First-principles data

compound, space group, system, functional, remark, result
fluorinated (1̄11) face of monoclinic-phase HfO₂ carrying 18.3 fluorine atoms per square nanometer, -, "surface Hf atom (bonded to 4 F and 4 O; 2.2 Å below the adsorbate-free surface's top heavy atom) beside intact adsorbed SiH3(NiPr2), θ = 0.76 nm⁻²", HSE06 ΔSCF on r2SCAN+rVV10 geometries, "its lab check passed, but had no case like this; the surface is metastable, as it has a lower form; its calibration, in a metal, may not carry over; a bond of the surface opens; less sure, as electrons probably drifted into a level that the hole pulls down; less sure for a transition metal in a compound", BE(Hf 4f7/2) relative to E_vac of the surface prior to adsorption (single-line experimental calibration) 24.90 eV
amorphous InGaO_x (In/Ga = 1/1), -, "In atom (bonded to 6 O at 2.01 to 2.56 Å), no defects, quench #7", LAK on r2SCAN geometries, "such values missed their lab check, which had only other elements; a learned potential made the glass", ¹¹⁵In nuclear quadrupole coupling constant (C_Q) -497 MHz
amorphous InGaO_x (In/Ga = 1/5), -, "O atom (neighbours Ga at 1.90 Å (which has 4 O), Ga at 1.98 Å (4 O), Ga at 2.01 Å (4 O); 1.87 Å from the defect) at an O vacancy (charge +2; the missing O was bonded to 3 Ga; nearest metals Ga at 1.8 Å, Ga at 1.9 Å, Ga at 3.3 Å, Ga at 3.5 Å and Ga at 3.6 Å)", r2SCAN ΔSCF, "not checked against measurements; a learned potential made the glass; includes a lasting rearrangement of the glass; without the cell's charged background, about 0.2 eV higher per unit of positive charge", O 1s core-level binding energy shift relative to the O average in the defect-free film 0.87 eV
HfSiO₄, #141, "Ti–F defect pair (TiHf–FO), charge 0, spin 1/2, about Cs symmetry, nucleus: F with 1 Si at 1.65 Å and 1 Hf at 2.23 Å, part of the defect, 2.77 Å from the atom with the most spin", PBEsol on HSE06 geometries, in a test radical the isotropic part was over 25% off the all-electron value, isotropic ¹⁹F hyperfine coupling constant 165 MHz; anisotropic hf coupling A_aniso of ¹⁹F (A∥ = A_iso + 2A_aniso) 15.2 MHz
AlIr, #221, "Re diffusion by exchange with a vacancy, replacing aluminum, with an aluminum-site vacancy as its partner", r2SCAN meta-GGA, this method missed its lab check; the ideal crystal is unstable in this method; an upper bound, diffusion activation energy at constant vacancy concentration 2.79 eV
a single Sb adatom on monolayer 1T-HfS2, -, unreacted with the surface, DFT (PBEsol), the same calculation in r2SCAN+rVV10 missed its lab check, energy released on adsorbing a free atom from vacuum (positive if exothermic) 1.01 eV
an extra Mn atom in hydrogenated amorphous silicon carbonitride (SiCN:H) with 39% H, -, "charge 0, mean over cells' lowest sites", r2SCAN meta-GGA, the glass is a bond-switching model, net Bader charge of Mn 1.14 e; net magnetic moment (spin) 5 μB
AlN, -, "Mg–Ga defect pair (MgAl–GaAl), charge 0, spin 1/2, about Cs symmetry, nucleus: N with 2 Al at 1.90 Å, 1 Ga at 1.96 Å and 1 Mg at 2.24 Å, with the most spin", HSE06 hybrid DFT, -, ¹⁴N isotropic hyperfine coupling constant 17.9 MHz; dipolar hyperfine coupling T of ¹⁴N (A∥ = A_iso + 2T) 31.4 MHz; quadrupolar coupling constant CQ for nitrogen-14 4.89 MHz; asymmetry parameter of the electric-field-gradient (EFG) tensor 0.24; Voronoi spin population of the atom 0.661 electrons; s contribution to the site's PAW-sphere spin magnetisation 0.015 electrons
Ti-O hydrolysis step in acidic wet etching of TiO₂ (modeled by the Ti(OH)₃-OTi(OH)₃ cluster) with aqueous H₃O⁺, -, "cluster-continuum, 1 added explicit waters, etchant at 1 M, hydrolysis path", ωB97M-V/SMD//B3LYP-D4, "this method missed its lab check; includes the metal's uptake of water; the metal may hold too few waters; with so few waters the separated reactants lie too high, so the etchant seems too reactive; forms with a further bridge, which can be much lower, were left out", free energy of the pre-reaction complex with respect to the isolated reactants at 25 °C -29.2 kJ/mol; relative Gibbs free energy of the Ti–O cleavage TS at 25 °C (separated reactants = 0) 22.5 kJ/mol; Gibbs free energy of the product complex relative to the separated reactants at 25 °C 14.0 kJ/mol
w-BeO:Zn with Zn at 33.3% of cation sites, -, "fully relaxed, one Be₃₂Zn₁₆O₄₈ SQS, uniform switching through the layered hexagonal (P6_3/mmc) structure", DFT-LDA, the same calculation in r2SCAN+rVV10 missed its lab check; real films switch at far lower fields, "intrinsic switching field from the maximum slope of the energy path, forward 39.8 MV/cm; intrinsic coercive field for backward switching, from the steepest slope of the energy path 40.3 MV/cm"
reaction Mo(PhEt)2* → Mo(PhEt)* + PhEt* on Mo(321) precovered with 9.0 NH per nm², -, "1.67 nm² cell, PhEt: ethylbenzene", harmonic transition-state theory on RPBE//rev-vdW-DF2, "the saddle has no imaginary mode on a rigid slab; the layer rearranges into a higher form than its reference, and a lower one may exist; the search may have missed a lower arrangement of the layer; getting through the layer probably has a higher barrier; may be too fast, as any rise to the separated fragments isn't counted", "log10 γ (reaction probability per gas-phase collision with the surface, no blocking by the layer, 300 °C) -31.1"
α-cristobalite SiO₂(101) surface with 4.9 single silanol groups per nm², -, "C atom (in CHO2Ru; bonded to H and 2 O) of the adsorbed product of the step O-Ru(C5H5)* + HCOOH → O-Ru(O2CH)* + CpH (earlier: RuCp2 binds at O-H and loses Cp as CpH), θ = 0.61 nm⁻²", r2SCAN+rVV10, the product may have lower forms, d(C–H) 1.09 Å; shortest C–O bond 1.26 Å; max. C-O bond distance 1.28 Å; height h above the top non-H atom of the adsorbate-free slab 1.7 Å
OH-terminated β-Ga₂O₃(010) with 5.8 terminal and 5.8 bridging hydroxyls per nm², -, "surface O atom (bonded to H and Ga, and to Ti of the adsorbate; 0.4 Å below the adsorbate-free surface's top heavy atom; one of 2 alike) beside the adsorbed product of the step O-H* + TiCl4 → O-TiCl3* + HCl, θ = 0.73 nm⁻²", r2SCAN+rVV10, the product may have lower forms, d(O–H) 0.96 Å; d(O–Ga) 1.94 Å; r(O_surf–Ti_ads) 2.07 Å
an antiparallel bilayer of MgBr2 on ZrSe2 in AbC BaC stacking, -, "sites lettered from the bottom, anions in capitals, strained to a common lattice", HSE06-D3(BJ) on r2SCAN+rVV10 geometries, "not checked against measurements; sensitive to the layer spacing, which this method didn't relax", stacking energy with respect to AbC AcB 11.48 meV per unit cell
gas-phase ligand exchange Ir(hfac)(CO)2 + BH3 → IrH(CO)2 + BH2OC(CF3)(CHC(CF3)(O)), -, hfac: hexafluoroacetylacetonate, PW6B95-D3(BJ)//ωB97X-D3(BJ), not checked against measurements, enthalpy change at 298 K from the separated reactants to the singlet activated complex of step 1 of 2 2.2 kJ/mol
O₂* → 2 O* on O-precovered Ir(211) (9.1 O/nm²), -, slab area 1.09 × 10⁻¹⁴ cm² per cell, harmonic transition-state theory on optB88-vdW//rev-vdW-DF2, "the same calculation in rev-vdW-DF2 missed its lab check on clean surfaces' barriers; the layer rearranges into a higher form than its reference, and a lower one may exist; the layer has a lower arrangement that the search missed; the search may have missed a lower arrangement of the layer", "log10 of the forward rate constant in s⁻¹ at 200 °C 11.2; log10 of the forward rate constant in s⁻¹ at 300 °C 11.5; log10 of the forward rate constant in s⁻¹ at 400 °C 11.7; log10 of the reverse rate coefficient in s⁻¹ per surface site at 300 °C, for unit coverages of the reacting species 0.1"
interstitial Re in amorphous Ta₄N, -, "geometry-optimized from the largest cavities, site average", r2SCAN meta-GGA, a learned potential made the glass, "Re Bader charge at the local minimum -1.51 e; volume enclosed by the zero-flux surfaces around Re at its equilibrium site 21.7 Å3; atomic magnetic moment of Re at a local energy minimum 0 μB; shortest Re–X distance (X = any atom), relaxed geometry 2.46 Å"
Rh(C2H4)2Cp adsorbed on Rh(211) precovered with 7.9 NH per nm², -, 1.78 nm² cell, r2SCAN+rVV10//rev-vdW-DF2, the same calculation in rev-vdW-DF2 missed its lab check on clean surfaces; the slab's lower magnetic state isn't used; it binds differently on the clean surface, ΔΔE_ads vs. clean surface (positive = weaker binding) 2.42 eV
Si, #227, "V substituting for Si at an undissociated screw dislocation, Burgers vector 1/2⟨110⟩, line along ⟨110⟩, core structure: glide set, reconstructed with a double period, one defect per 15.4 Å of line", HSE06 on r2SCAN geometries, not checked against measurements, most stable charge state at the dislocation core with the Fermi level at mid-gap -1 e; most stable charge state in the bulk with the Fermi level at mid-gap -1 e; core-site defect level (0/-1) above bulk Ev 0.37 eV; (0/-1) transition level above the bulk valence band maximum for the defect in bulk material 0.23 eV
"deposition of solid Ni from gaseous Ni(CH₂CHCH₂)₂ and H₂O by Ni(CH₂CHCH₂)₂ + 12 H₂O → Ni + 6 CO₂ + 17 H₂, with all other species gaseous", -, -, r2SCAN+rVV10//rev-vdW-DF2, "this method missed its lab check, putting depositions too far uphill", reaction energy (electronic) 5.88 eV; reaction Gibbs energy at 200 °C with all gaseous species at partial pressures of 1 bar -1.98 eV; reaction Gibbs energy at 300 °C with all gaseous species at partial pressures of 1 bar -3.00 eV; reaction Gibbs energy at 400 °C with all gaseous species at partial pressures of 1 bar -4.08 eV
amorphous GaZnO_x (Ga/Zn = 5/1), -, "O atom (neighbours Ga at 1.82 Å (which has 4 O), Ga at 1.94 Å (4 O), Ga at 1.94 Å (5 O); H at 2.29 Å; 2.29 Å from the defect) at an O vacancy with one H 2.2 Å away (charge -1; as H on metal; the missing O was bonded to 2 Ga and 1 Zn; the metals nearest to the vacant site are Ga at 1.4 Å, Ga at 1.6 Å, Zn at 2.4 Å, Ga at 2.7 Å and Zn at 3.1 Å)", r2SCAN ΔSCF, "not checked against measurements; a learned potential made the glass; metals trap two of the electrons; without the cell's charged background, about 0.2 eV higher per unit of positive charge", O 1s core-level binding energy shift relative to the O average in the defect-free film -0.70 eV
amorphous phase of In-Ga-Zn-O with 5:1:3 cation stoichiometry, -, "O vacancy holding one H (charge 0; as H on metal; the missing O was bonded to 1 Ga and 2 Zn; nearest metals Zn at 1.6 Å, Zn at 2.0 Å, Ga at 2.3 Å, In at 3.1 Å and Ga at 3.4 Å)", HSE06 on r2SCAN geometries, not checked against measurements; a learned potential made the glass; it may ionize in a larger cell; this form is never the stable one in HSE06, "square root of the second central moment of the full EPR spectrum due to In, Ga and H hyperfine interactions 70.2 mT; square root of the second central moment of the full EPR spectrum due to In, Ga and H hyperfine interactions without the nucleus contributing most 48.1 mT; normalized participation ratio of the spin density (~170-atom cell) 0.053"
atomic I adsorbed on Co/Si-terminated CoSi(100) precovered with 0.6 iPr-dad per nm², -, "1.56 nm² cell, iPr-dad: 1,4-diisopropyl-1,4-diazabutadiene", r2SCAN+rVV10//rev-vdW-DF2, the same calculation in rev-vdW-DF2 missed its lab check on clean surfaces; the energy of spin polarization is rev-vdW-DF2's; the slab's lower magnetic state isn't used, adsorption energy E_ads (negative = bound) -2.97 eV
"MoO2Cl2 adsorbed on hydroxylated MgO(111), with 13.1 bridging OH per nm²", -, "coverage 1.09 per nm², intact", ωB97M-V//r2SCAN+rVV10, not checked against measurements; a bond of the surface opens, adsorption energy (negative if bound) -1.22 eV